* orthorhombic GaLaCaO₄ (space group Pnma): r²SCAN Pugh's ratio B/G 2.55, longitudinal speed of sound 6.04 km s⁻¹, transverse acoustic velocity 3.06 km s⁻¹, mean sound speed 3.43 km s⁻¹, Debye characteristic temperature 410 K, minimum lattice thermal conductivity 1.1 W m-1 K-1
* monoclinic NH₄SnSO₄F (space group P2₁/c): r2SCAN+rVV10 Pugh's ratio B/G 2.13, longitudinal speed of sound 3.70 km s⁻¹, transverse acoustic velocity 1.99 km s⁻¹, mean sound speed 2.22 km s⁻¹, Debye characteristic temperature 294 K, minimum lattice thermal conductivity 0.85 W m-1 K-1